We ran r²SCAN on Ba2PtSn (space group P2_1/m) and found that its electrons per atom (filled shells, Ba 5p) is 6.0, its band centre from the Fermi level (filled shells, Ba 5p) is -14.29 eV, its electrons per atom (filled shells, Pt 5d) is 9.4, its band centre from the Fermi level (filled shells, Pt 5d) is -2.92 eV, its electrons per atom (filled shells, Sn 5s) is 1.6 and its band centre from the Fermi level (filled shells, Sn 5s) is -7.35 eV.
When YAg4Zn2 (space group I4/mmm) is calculated with r²SCAN, the electrons per atom (filled shells, Y 4d) is 2.3, the band centre from the Fermi level (filled shells, Y 4d) is -2.39 eV, the electrons per atom (filled shells, Ag 4d) is 9.8, the band centre from the Fermi level (filled shells, Ag 4d) is -5.26 eV, the electrons per atom (filled shells, Zn 3d) is 10 and the band centre from the Fermi level (filled shells, Zn 3d) is -7.57 eV.
We ran r²SCAN on rubidium indium pyrophosphate (RbInP2O7) (space group P2_1/c) and found that its electrons per atom (filled shells, Rb 4p) is 6.0, its band centre from the valence band top (filled shells, Rb 4p) is -8.22 eV, its electrons per atom (filled shells, In 5s) is 0.5, its band centre from the valence band top (filled shells, In 5s) is -6.50 eV, its electrons per atom (filled shells, In 5p) is 0.8 and its band centre from the valence band top (filled shells, In 5p) is -4.78 eV.
When InHf4N3 (space group P6_3/mmc) is calculated with r²SCAN, the electrons per atom (filled shells, In 5s) is 1.1, the band centre from the Fermi level (filled shells, In 5s) is -6.03 eV, the electrons per atom (filled shells, In 5p) is 2.2, the band centre from the Fermi level (filled shells, In 5p) is -3.30 eV, the electrons per atom (filled shells, Hf 5d) is 2.6 and the band centre from the Fermi level (filled shells, Hf 5d) is -3.88 eV.
When SrDy2S4 (space group Pnma) is calculated with r²SCAN, the electrons per atom (filled shells, Dy 5d) is 1.8, the electrons per atom (filled shells, S 3p) is 4.9 and the band centre from the valence band top (filled shells, S 3p) is -1.82 eV.
When SrNi4Al8 (space group I4/mmm) is calculated with r²SCAN, the electrons per atom (filled shells, Ni 3d) is 8.9, the band centre from the Fermi level (filled shells, Ni 3d) is -2.20 eV, the electrons per atom (filled shells, Al 3p) is 2.4 and the band centre from the Fermi level (filled shells, Al 3p) is -3.75 eV.
When Sr5Se7 (space group P-1) is calculated with r²SCAN+rVV10, the electrons per atom (filled shells, Se 4p) is 5.1 and the band centre from the valence band top (filled shells, Se 4p) is -1.67 eV.
When Ca2Zn4InGe3 (space group P-4m2) is calculated with r²SCAN, the electrons per atom (filled shells, Ge 4s) is 1.7, the band centre from the Fermi level (filled shells, Ge 4s) is -8.90 eV, the electrons per atom (filled shells, Ge 4p) is 4.0 and the band centre from the Fermi level (filled shells, Ge 4p) is -3.13 eV.
We ran r²SCAN on BaSrGe3 (space group Cmcm) and found that its electrons per atom (filled shells, Ba 5p) is 6.0, its band centre from the Fermi level (filled shells, Ba 5p) is -13.73 eV, its electrons per atom (filled shells, Ge 4s) is 1.6, its band centre from the Fermi level (filled shells, Ge 4s) is -8.25 eV, its electrons per atom (filled shells, Ge 4p) is 3.3 and its band centre from the Fermi level (filled shells, Ge 4p) is -2.44 eV.
We ran r²SCAN on Ca2(CN2)F2 (space group P-3m1) and found that its electrons per atom (filled shells, C 2p) is 1.9, its band centre from the valence band top (filled shells, C 2p) is -4.18 eV, its electrons per atom (filled shells, N 2p) is 4.2, its band centre from the valence band top (filled shells, N 2p) is -2.53 eV, its electrons per atom (filled shells, F 2p) is 5.8 and its band centre from the valence band top (filled shells, F 2p) is -4.27 eV.
We ran r²SCAN+rVV10 on ZnGe2Br6 (space group C2/c) and found that its electrons per atom (filled shells, Zn 3d) is 10, its band centre from the valence band top (filled shells, Zn 3d) is -6.43 eV, its electrons per atom (filled shells, Ge 4s) is 1.9, its band centre from the valence band top (filled shells, Ge 4s) is -6.24 eV, its electrons per atom (filled shells, Ge 4p) is 1.7 and its electrons per atom (filled shells, Br 4p) is 5.4.
When sodium hexachloropalladate (Na2PdCl6) (space group P2_1/c) is calculated with r²SCAN, the electrons per atom (filled shells, Pd 4d) is 8.2, the band centre from the valence band top (filled shells, Pd 4d) is -3.29 eV, the electrons per atom (filled shells, Cl 3p) is 5.4 and the band centre from the valence band top (filled shells, Cl 3p) is -1.37 eV.
When Zr4Ti2In3C3 (space group C2/c) is calculated with r²SCAN, the electrons per atom (filled shells, In 5p) is 2.3, the band centre from the Fermi level (filled shells, In 5p) is -2.40 eV, the electrons per atom (filled shells, C 2p) is 3.3 and the band centre from the Fermi level (filled shells, C 2p) is -3.28 eV.
We ran r²SCAN on LiNb(PO4)2 (space group C2/m) and found that its electrons per atom (filled shells, Nb 4d) is 2.5, its band centre from the valence band top (filled shells, Nb 4d) is -4.62 eV, its electrons per atom (filled shells, P 3p) is 1.0, its band centre from the valence band top (filled shells, P 3p) is -4.94 eV, its electrons per atom (filled shells, O 2p) is 5.0 and its band centre from the valence band top (filled shells, O 2p) is -2.76 eV.
We ran r²SCAN on LaCoGe2 (space group Cmmm) and found that its electrons per atom (filled shells, Ge 4s) is 1.4, its band centre from the Fermi level (filled shells, Ge 4s) is -8.82 eV, its electrons per atom (filled shells, Ge 4p) is 2.8 and its band centre from the Fermi level (filled shells, Ge 4p) is -3.08 eV.
We ran r²SCAN+rVV10 on Fr3Rb2(O2)4 (space group C2/m) and found that its electrons per atom (filled shells, Rb 4p) is 6.0, its band centre from the Fermi level (filled shells, Rb 4p) is -11.04 eV, its electrons per atom (filled shells, O 2p) is 4.4 and its band centre from the Fermi level (filled shells, O 2p) is -4.12 eV.
When NiPtBi (space group P-3m1) is calculated with r²SCAN+rVV10, the electrons per atom (filled shells, Bi 6p) is 3.1 and the band centre from the Fermi level (filled shells, Bi 6p) is -3.14 eV.
We ran r²SCAN on Pd2Pt9In (space group P4/mmm) and found that its electrons per atom (filled shells, Pd 4d) is 9.3, its band centre from the Fermi level (filled shells, Pd 4d) is -2.75 eV, its electrons per atom (filled shells, Pt 5d) is 8.9, its band centre from the Fermi level (filled shells, Pt 5d) is -3.25 eV, its electrons per atom (filled shells, In 5s) is 1.1 and its band centre from the Fermi level (filled shells, In 5s) is -7.10 eV.
We ran r²SCAN on Cd2Sn3O8 (space group C2/m) and found that its electrons per atom (filled shells, O 2p) is 5.1 and its band centre from the valence band top (filled shells, O 2p) is -2.13 eV.
We ran r²SCAN on Fe2P-type Pt2Ge and found that its electrons per atom (filled shells, Pt 5d) is 9.0, its band centre from the Fermi level (filled shells, Pt 5d) is -3.49 eV, its electrons per atom (filled shells, Ge 4s) is 1.4, its band centre from the Fermi level (filled shells, Ge 4s) is -9.98 eV, its electrons per atom (filled shells, Ge 4p) is 2.8 and its band centre from the Fermi level (filled shells, Ge 4p) is -5.01 eV.
When YAg2InO4 (space group P-3m1) is calculated with r²SCAN, the electrons per atom (filled shells, In 5p) is 0.7, the band centre from the valence band top (filled shells, In 5p) is -3.56 eV, the electrons per atom (filled shells, O 2p) is 5.0 and the band centre from the valence band top (filled shells, O 2p) is -2.77 eV.
When La3IrGa3Sn2 (space group P-62m) is calculated with r²SCAN, the electrons per atom (filled shells, Ga 4s) is 1.2, the band centre from the Fermi level (filled shells, Ga 4s) is -6.52 eV, the electrons per atom (filled shells, Ga 4p) is 2.0, the band centre from the Fermi level (filled shells, Ga 4p) is -3.17 eV, the electrons per atom (filled shells, Sn 5s) is 1.3 and the band centre from the Fermi level (filled shells, Sn 5s) is -7.41 eV.
When perovskite strontium hafnium sulfide is calculated with r²SCAN, the electrons per atom (filled shells, Hf 5d) is 2.6, the electrons per atom (filled shells, S 3p) is 4.9 and the band centre from the valence band top (filled shells, S 3p) is -1.95 eV.
We ran r²SCAN on Ta6RhSn (space group Pm-3) and found that its electrons per atom (filled shells, Ta 5d) is 4.0, its band centre from the Fermi level (filled shells, Ta 5d) is -2.34 eV, its electrons per atom (filled shells, Rh 4d) is 8.1, its band centre from the Fermi level (filled shells, Rh 4d) is -3.29 eV, its electrons per atom (filled shells, Sn 5s) is 1.2 and its band centre from the Fermi level (filled shells, Sn 5s) is -9.11 eV.
When Ti3Pd2In3 (space group Immm) is calculated with r²SCAN, the electrons per atom (filled shells, In 5p) is 2.5 and the band centre from the Fermi level (filled shells, In 5p) is -3.12 eV.
We ran r²SCAN on Fr2NaGa3F12 (space group R-3m) and found that its electrons per atom (filled shells, Ga 4s) is 0.4, its band centre from the valence band top (filled shells, Ga 4s) is -5.03 eV, its electrons per atom (filled shells, Ga 4p) is 0.6, its band centre from the valence band top (filled shells, Ga 4p) is -3.02 eV, its electrons per atom (filled shells, F 2p) is 5.7 and its band centre from the valence band top (filled shells, F 2p) is -1.35 eV.
We ran r²SCAN+rVV10 on C32H36N8O2Tl2 (space group P-1) and found that its electrons per atom (filled shells, Tl 6s) is 1.2, its band centre from the valence band top (filled shells, Tl 6s) is -4.49 eV, its electrons per atom (filled shells, Tl 6p) is 0.9, its band centre from the valence band top (filled shells, Tl 6p) is -2.29 eV, its electrons per atom (filled shells, C 2p) is 2.9 and its band centre from the valence band top (filled shells, C 2p) is -3.82 eV.
When Eu3Al2As4 (space group C2/c) is calculated with r²SCAN+rVV10, the electrons per atom (filled shells, Eu 5d) is 1.4, the electrons per atom (filled shells, Eu 4f) is 6.9, the band centre from the Fermi level (filled shells, Eu 4f) is -0.39 eV, the electrons per atom (filled shells, Al 3p) is 1.8, the electrons per atom (filled shells, As 4s) is 1.4 and the band centre from the Fermi level (filled shells, As 4s) is -11.51 eV.
When NaCa2LaS4 (space group P2/m) is calculated with r²SCAN, the electrons per atom (filled shells, La 5d) is 1.8, the electrons per atom (filled shells, La 4f) is 0.2, the band centre from the valence band top (filled shells, La 4f) is -1.09 eV, the electrons per atom (filled shells, S 3p) is 5.2 and the band centre from the valence band top (filled shells, S 3p) is -1.40 eV.
We ran r²SCAN on Ni2PdSn4 (space group R-3m) and found that its electrons per atom (filled shells, Sn 5p) is 2.6 and its band centre from the Fermi level (filled shells, Sn 5p) is -3.57 eV.
We ran r²SCAN+rVV10 on CsUO3Br (space group P21/m) and found that its electrons per atom (filled shells, O 2p) is 4.4, its band centre from the valence band top (filled shells, O 2p) is -2.55 eV, its electrons per atom (filled shells, Br 4p) is 5.4 and its band centre from the valence band top (filled shells, Br 4p) is -1.15 eV.
We ran r²SCAN+rVV10 on Fr2NaScBr6 (space group Fm-3m) and found that its electrons per atom (filled shells, Sc 3d) is 1.5, its electrons per atom (filled shells, Br 4p) is 5.6 and its band centre from the valence band top (filled shells, Br 4p) is -1.22 eV.